| formula | symmetry | theory | volume [Å3/atom] |
|---|---|---|---|
| As3SbSTe5 | R3m | rev-vdW-DF2 | 27.5 |
| Ag6PNbS8 | P-4m2 | r2SCAN | 29.9 |